DFT results

Within LAK on r2SCAN geometries, an O atom (bonded to 3 In and 1 Zn; 3.55 Å from the defect) at interstitial H (charge -1; as H on metal; nearest metals In at 1.9 Å, In at 2.0 Å, Zn at 2.9 Å, In at 3.1 Å and In at 3.1 Å) in non-crystalline In-Zn oxide of metal composition In:Zn = 2:1 (remark: such values missed their lab check; a learned potential made the glass; usually not the lowest form at this charge) is found to have a C_Q (e²qQ/h) of ¹⁷O of -1.65 MHz.
Within HSE06, N at an interstitial site (Nᵢ) in zincite (ZnO) (charge 0, spin 1/2, about Cs symmetry, nucleus: O with 4 Zn at 1.96 to 1.97 Å, 3.21 Å from the atom with the most spin, mean of 2 alike) (remark: the sign means little, as η is near 1) is found to have an electric quadrupole interaction constant eQV_zz/h of O-17 of 0.70 MHz and an electric field gradient asymmetry parameter of 0.93.
Within r2SCAN, La on Hf's site next to a vacancy of O in HfO2 (space group Pca21) (in its lowest form at each charge) (remark: not checked against measurements) is found to have a (−/0) charge transition level above the VBM of 3.86 eV, a dε(0/-1)/dP, referenced to the VBM of 7 meV/GPa and a pressure coefficient of the energy separation from the (0/-1) level up to the CBM of 4 meV/GPa.
Within DD-PBE0 on HSE06 geometries, a Re-on-Ga substitution (ReGa) in hexagonal GaN (charge +2, spin 1, about C3v symmetry, nucleus: N with 4 Ga at 1.93 to 1.96 Å, 4.95 Å from the atom with the most spin, mean of 3 alike) is found to have a ¹⁴N isotropic hyperfine coupling constant of 0.67 MHz, a nitrogen-14 anisotropic hyperfine parameter (A∥ − a)/2 of 0.15 MHz, a ¹⁴N nuclear quadrupole coupling constant of 0.34 MHz and a spin density integrated over the atom's Voronoi cell of 0.004 electrons.
The reaction OH* + H2O2 → OOH* + H2O (surface group's replacement) on hydroxylated β-Ga₂O₃ substrate, (010) face, OH site density 5.8 nm^-2 (terminal) and 5.8 nm^-2 (bridging) (slab model with a 1.37 nm² lateral cell) was studied in RPBE//r2SCAN+rVV10 (remark: not checked against measurements), where its surface reaction barrier from the adsorbed reactant, E_act equals 0.41 eV, its relative energy of the transition state (zero = separated reactants) equals 0.09 eV and its reverse activation energy from the adsorbed products equals 0.17 eV.
the gas-phase dissociation W(CO)5(PMe3)⁻ → W(CO)4(PMe3)⁻ + CO was studied in ωB97M-V//ωB97X-D3(BJ) (remark: not checked against measurements; more diffuse functions might bind the anion more), where its D(0 K) equals 0.43 eV.
Within RPBE, diffusion of the interstitial N along the (211) twin boundary in C11b MoSi2 (remark: not checked against measurements) is found to have a point-defect segregation energy from bulk MoSi₂ (negative if exothermic) of -1.96 eV.
Within r2SCAN+rVV10, the removal of one surface atom as GeBr4(g) on initially clean rutile GeO₂(110) with 1.9 O atoms per nm² each replaced by 2 Br atoms (periodic surface cell, 1.07 nm² in area) (remark: not checked against measurements; an upper bound; sensitive to the slab's thickness) is found to have a minimum removal energy over the sites sampled, any ligands coming from the surface of 3.09 eV.
An N atom (in C8H24HfN4; bonded to 2 C and Hf; one of 3 alike) of reacted Hf(NMe2)4 (turned into C8H24ClHfN4 (with Cl from the slab, on Ge)) on chlorine-passivated Ge(100)-2×1 surface with a single Cl on every dimer atom (surface coverage 0.78 nm⁻²) was studied in r2SCAN+rVV10 (remark: other products may be lower), where its d_N-C equals 1.45 Å, its d_N-Hf equals 2.05 Å and its height above the topmost non-hydrogen atom of the adsorbate-free surface equals 2.8 Å.
Within PBEsol ΔSCF on r2SCAN+rVV10 geometries, a surface Si atom (bonded to 2 Si and 2 Ti, and to C of the adsorbate; level with the adsorbate-free surface's top heavy atom; one of 2 alike) beside reacted CF (split into C (on Si and Ti) and F (on Ti)) on bare C54-TiSi2(001) (coverage 0.64 per nm²) (remark: its lab check passed, but had no case like this; the thin slab distorts; the surface is metastable, as it has a lower form; other products may be lower) is found to have a Si 2p3/2 core-level binding energy (CLBE, Fermi-level reference, aligned to one measured peak) of 99.73 eV and a Si 2p3/2 chemical shift referenced to the substrate's own Si 2p3/2 line of 0.58 eV.
N diffusion along the coincidence interface of Ir(111) with Si-terminated 3C-SiC(111) (4:3 surface unit cells, twist angle 30°, in-plane strain in SiC of 1.9% and 1.9%) was studied in PBEsol (remark: the same calculation in r2SCAN missed its lab check; an idealized interface), where its diffusion barrier of interstitial N along [1̄01] equals 1.83 eV and its diffusion barrier of interstitial N along [12̄1] equals 1.83 eV.
A vanadium-on-Zr substitution in monoclinic ZrO₂ (charge +2, spin 1/2, about C1 symmetry, nucleus: O with 3 Zr at 2.05 to 2.16 Å, 2.61 Å from the atom with the most spin) was studied in HSE06 (remark: a lower, rearranged state exists), where its atomic p spin population ρ_p (PAW sphere) equals 0.071 electrons.
the reaction Al(C2H5)2(EtCp)* → Al(C2H5)2* + (EtCp)* on Al-terminated Ni2Al3(10-11) was studied in RPBE//rev-vdW-DF2 (remark: an adsorbate's ring lies on the surface, and has nearly left its metal; the top lies below the separated reactants or products), where its barrier height from the adsorbed reactant to the transition state equals -0.01 eV.
the reactant complex of the gas-phase oxidative addition Ir(C2H4)(acac) + SiH2Cl2 → IrH(SiHCl2)(C2H4)(acac) (singlet; acac: acetylacetonate) was studied in PBE0-D3(BJ)//ωB97X-D3(BJ) (remark: not checked against measurements), where its H − H(separated reactants) at 298 K equals -196.0 kJ/mol.
Within PBEsol on HSE06 geometries, an O vacancy with 2 La in place of Hf and Zr beside it (charge -2; 0.8 Å into the orthorhombic Hf0.5Zr0.5O2 from the interface; nearest its centre are La at 1.7 Å, O at 1.9 Å and La at 1.9 Å) in a stack of o-phase Hf₀.₅Zr₀.₅O₂(100) on an amorphous SiO₂ layer (remark: atoms' shifts narrowly missed their lab check; one small model of the interface; the alloy is an ordered stand-in) is found to have an initial-state Si 2p binding energy shift due to the defect, for a single atom 3.7 Å from the defect centre of -0.39 eV, an initial-state O 1s binding energy shift due to the defect, for a single atom 3.9 Å from the defect centre of -0.83 eV, an initial-state O 1s binding energy shift due to the defect, for a single atom 4.0 Å from the defect centre of -0.63 eV, an initial-state Si 2p binding energy shift due to the defect, for a single atom 4.0 Å from the defect centre of -0.57 eV, an initial-state Si 2p binding energy shift due to the defect, for a single atom 4.3 Å from the defect centre of -0.48 eV and an initial-state O 1s binding energy shift due to the defect, for a single atom 4.4 Å from the defect centre of -0.02 eV.
The etch reaction ZrF4(s) + PEt3(g) → ZrF4(PEt3)(g) of ZrF₄ (bulk) (space group C2/c) was studied in ωB97M-V//r2SCAN+rVV10 (remark: only r2SCAN+rVV10 has a lab check's verdict), where its total reaction energy per atom removed equals 1.68 eV.